polar orthorhombic (Pca21) Hf0.5Zr0.5O2 with Ba on 6.25% of the cation sites and compensating vacancies on 3.12% of the O sites, (001) film at 0% biaxial strain, one quasi-random Hf15Zr15Ba2O62 cell
functional: r2SCAN+rVV10
mean BEC of Ba: 2.85 e
mean BEC of Hf: 5.21 e
mean BEC of Zr: 5.27 e
mean BEC of O: -2.63 e